DFT results

PBEsol ΔSCF on r2SCAN+rVV10 geometries gives an O atom (in a molecule with no bond to the surface; bonded to C; accepting 2 H bonds from O) of intact adsorbed acetone on α-cristobalite SiO<sub>2</sub>(101) surface with 4.9 single silanol groups per nm² (coverage 0.61 × 10¹⁴ cm⁻²) (remark: its lab check passed, but had no case like this) an O 1s core ionization energy (relative to the vacuum level of the surface with no adsorbate, calibrated using one experimental peak) of 538.46 eV and an O 1s core-level shift with respect to the substrate line of 0.52 eV.